Calculated properties

* bare Ta(110), surface Ta atom (bonded to H and 10 Ta, and to C and Si of the adsorbate; 0.2 Å above the adsorbate-free surface's top heavy atom) beside reacted SiHMe3 (split into C3H9Si (on Ta) and H (on Ta)), coverage 0.81 per nm²: r2SCAN+rVV10 (remark: other products may be lower) d_Ta-H 2.17 Å, d_min(Ta–Ta) 2.82 Å, longest Ta–Ta bond length 3.35 Å, Ta–C bond length to the adsorbate 2.66 Å, Ta–Si bond length to the adsorbate 2.78 Å